Compound	Case	Theory	Remark	Mean ICOHP per O-Ta bond, added O with 3 Ta neighbors [eV]	Mean ICOBI per O–Ta bond, added O with 3 Ta neighbours
bare Ta(110) following oxygen adsorption, 13.0 × 10¹⁴ cm⁻² O added	surface area of 0.92 nm² per cell	r²SCAN+rVV10	from a provisional projection	-4.83	0.58